DFT results

With AFQMC on cohesion (against r2SCAN), we obtain for NaBe$_{4}$N$_{3}$ in Cmcm, no. 63 a correction by AFQMC to the cohesive energy of -0.13 eV per atom. Calculations on SrCaS2 in P4/nmm with AFQMC on cohesion (against r2SCAN) yield a correction by AFQMC to the cohesive energy of -0.07 eV per atom. With AFQMC on cohesion (against r2SCAN), we obtain for Ba$_{2}$AsI in R$\bar{3}$m, no. 166 a correction by AFQMC to the cohesive energy of -0.06 eV per atom. Calculations on BaMgAsF in R$\bar{3}$m, no. 166 with AFQMC on cohesion (against r2SCAN+rVV10) yield a correction by AFQMC to the cohesive energy of -0.26 eV per atom. Calculations on ilmenite sodium metaantimonate with AFQMC on cohesion (against r2SCAN) yield a correction by AFQMC to the cohesive energy of -0.03 eV per atom. With AFQMC on cohesion (against r2SCAN), we obtain for burnt lime a correction by AFQMC to the cohesive energy of -0.16 eV per atom. Calculations on LiYZrON2 in R3m with AFQMC on cohesion (against r2SCAN+rVV10) yield a correction by AFQMC to the cohesive energy of -0.01 eV per atom. With AFQMC on cohesion (against r2SCAN), we obtain for Ba$_{2}$C$_{3}$ in C2/m, no. 12 a correction by AFQMC to the cohesive energy of -0.18 eV per atom. With AFQMC on cohesion (against r2SCAN+rVV10), we obtain for KAuSe$_{2}$ in P4/mbm, no. 127 a correction by AFQMC to the cohesive energy of -0.18 eV per atom. With AFQMC on cohesion (against r2SCAN), we obtain for PbSnMoO$_{6}$ in P3, no. 143 a correction by AFQMC to the cohesive energy of 0.05 eV per atom. Calculations on Zn$_{2}$Be$_{3}$O$_{3}$Te$_{2}$ in P321, no. 150 with AFQMC on cohesion (against r2SCAN) yield a correction by AFQMC to the cohesive energy of -0.11 eV per atom. With AFQMC on cohesion (against r2SCAN), we obtain for Ruddlesden-Popper Sr$_{2}$ZrO$_{4}$ in I4/mmm, no. 139 a correction by AFQMC to the cohesive energy of -0.02 eV per atom. Calculations on AgGaO2 in I-42d with AFQMC on cohesion (against r2SCAN) yield a correction by AFQMC to the cohesive energy of 0.03 eV per atom. Calculations on magnesium dimolybdate in R$\bar{3}$, no. 148 with AFQMC on cohesion (against r2SCAN) yield a correction by AFQMC to the cohesive energy of -0.04 eV per atom. Calculations on SnSe$_{5}$ in C2/m, no. 12 with AFQMC on cohesion (against r2SCAN+rVV10) yield a correction by AFQMC to the cohesive energy of -0.14 eV per atom. With AFQMC on cohesion (against r2SCAN), we obtain for Be$_{3}$WN$_{4}$ in Pmn2$_{1}$, no. 31 a correction by AFQMC to the cohesive energy of -0.01 eV per atom.